At the HSE06 on r²SCAN+rVV10 geometries level, vacancy-compensated Ce-doped zinc-blende Zn0.67Mg0.33O (Ce on 2.08% and vacancies on 2.08% of cation sites) (stress-free, one quasi-random Zn30Mg16CeO48 cell) (remark: not checked against measurements) shows a highest filled level relative to the wurtzite phase's (aligned at the anions) of -0.05 eV and a lowest empty level relative to the wurtzite phase's (aligned at the anions) of -0.08 eV.
According to HSE06 on r²SCAN+rVV10 geometries, rock salt ZnO with Sn on 2.08% of the cation sites and compensating vacancies on 2.08% of the cation sites (stress-free, one quasi-random Zn46SnO48 cell) (remark: not checked against measurements) has a highest filled level relative to the wurtzite phase's (aligned at the anions) of -0.25 eV and a lowest empty level relative to the wurtzite phase's (aligned at the anions) of 0.29 eV.
At the HSE06 on r²SCAN+rVV10 geometries level, rs-AlN with 16.7 cation% Ga and 16.7 cation% Y (stress-free, one quasi-random Al32Ga8Y8N48 cell) (remark: not checked against measurements) shows a highest filled level relative to the wurtzite phase's (aligned at the anions) of 0.54 eV and a lowest empty level relative to the wurtzite phase's (aligned at the anions) of 0.13 eV.
According to HSE06 on r²SCAN+rVV10 geometries, rs-GaN with 12.5 cation% Zn and 12.5 cation% Ge (stress-free, one quasi-random Ga36Zn6Ge6N48 cell) (remark: not checked against measurements) has a highest filled level relative to the wurtzite phase's (aligned at the anions) of -0.05 eV and a lowest empty level relative to the wurtzite phase's (aligned at the anions) of -0.95 eV.
At the HSE06 on r²SCAN+rVV10 geometries level, the rock-salt phase of Al0.75Sc0.25N containing 2.08 at.% Ca (cation basis) and 2.08 at.% O (anion basis) (stress-free, one quasi-random Al35Sc12CaN47O cell) (remark: not checked against measurements) shows a highest filled level relative to the wurtzite phase's (aligned at the anions) of 0.92 eV and a lowest empty level relative to the wurtzite phase's (aligned at the anions) of -0.68 eV.
According to HSE06 on r²SCAN+rVV10 geometries, ZnO:Ge with compensating cation vacancies, layered hexagonal with the layers fixed flat, cation-site fractions 2.08% Ge and 2.08% vacant (stress-free, one quasi-random Zn46GeO48 cell) (remark: not checked against measurements) has a highest filled level relative to the wurtzite phase's (aligned at the anions) of 0.00 eV and a lowest empty level relative to the wurtzite phase's (aligned at the anions) of 0.03 eV.
According to HSE06 on r²SCAN+rVV10 geometries, planar-constrained hexagonal h-AlN with 16.7% of the cations replaced by Mg and 16.7% by Sn (stress-free, one quasi-random Al32Mg8Sn8N48 cell) (remark: not checked against measurements) has a highest filled level relative to the wurtzite phase's (aligned at the anions) of 0.59 eV and a lowest empty level relative to the wurtzite phase's (aligned at the anions) of 0.38 eV.
According to HSE06 on r²SCAN+rVV10 geometries, zinc-blende-type AlN alloyed with In and La at cation fractions of 8.33% and 8.33%, respectively (stress-free, one quasi-random Al40In4La4N48 cell) (remark: not checked against measurements) has a highest filled level relative to the wurtzite phase's (aligned at the anions) of -0.25 eV and a lowest empty level relative to the wurtzite phase's (aligned at the anions) of -0.24 eV.
At the HSE06 on r²SCAN+rVV10 geometries level, vacancy-compensated La-doped zinc-blende Zn0.67Mg0.33O (La on 12.5% and vacancies on 6.25% of cation sites) (stress-free, one quasi-random Zn23Mg16La6O48 cell) (remark: not checked against measurements) shows a highest filled level relative to the wurtzite phase's (aligned at the anions) of -0.32 eV and a lowest empty level relative to the wurtzite phase's (aligned at the anions) of -0.03 eV.
At the HSE06 on r²SCAN+rVV10 geometries level, zinc-blende-type ZnS alloyed with Mg at a cation fraction of 16.7% (stress-free, one quasi-random Zn40Mg8S48 cell) (remark: not checked against measurements) shows a highest filled level relative to the wurtzite phase's (aligned at the anions) of -0.01 eV and a lowest empty level relative to the wurtzite phase's (aligned at the anions) of -0.07 eV.